| compound | symmetry | case | method | remark | result |
|---|---|---|---|---|---|
| (111)-oriented La$_2$Au surface | Pnma, no. 62 | - | r2SCAN | perhaps lowered by a distortion | surface energy per unit area 0.89 J m⁻² |
| Zr5O2 | C2/c | (100) surface | r2SCAN | - | surface energy per unit area 1.89 J m⁻² |
| LaMg$_4$Rh$_2$ | P4$_2$/mnm, no. 136 | - | r2SCAN | - | net spin moment 0.00 μB per atom |
| wurtz-stannite Cu$_2$CdSnS$_4$ | - | - | r2SCAN | - | net spin moment 0.00 μB per atom |
| Li$_3$Ta$_{12}$O$_{31}$ | Pm, no. 6 | - | r2SCAN | - | bulk modulus K 163 GPa |
| Ti$_2$GaGe$_3$ | Amm2, no. 38 | - | r2SCAN | - | ΔE$_f$ -0.45 eV/atom |
| CdZn$_3$O$_4$ | P3m1, no. 156 | - | r2SCAN | - | splitting between the lowest and next conduction bands at the conduction band minimum 2.63 eV; minimum energy spacing between the highest and second-highest valence bands near the band edge 0.00 eV; smallest principal effective mass of holes 1.81 m_0; m$_h$* along the heaviest direction 14.76 m_0; depth of the highest opposite-spin valence state below the valence band maximum 0.00 eV; energy separation to the next band at the valence band maximum 0.00 eV |
| La$_4$Pd$_3$Sn | Pmm2, no. 25 | $\mathrm{O_{i}}$ | r2SCAN | - | O–host binding energy for a single guest atom 5.20 eV; relaxation volume of one O interstitial 4.9 Å^3; change in total magnetization of the cell upon insertion of one O atom 0.00 μB |